Experimentally, CoPt (phase not stated) has a density of 15.74 g/cm³ (annealed, partially ordered).
Q: What does DFT-PBE give for CoPt intermetallic (space group Pm-3m, #221)?
A: The density is 15.43 g/cm³, the mean distance to the nearest neighbour is 2.609 Å, the lattice constant a is 3.012 Å and the shortest distance from Pt to another atom is 2.609 Å.

Task: estimate the DFT-r2SCAN result for Ti4Pt3NiGe4 (space group R3m).
Answer: volume 16.9 Å³ per atom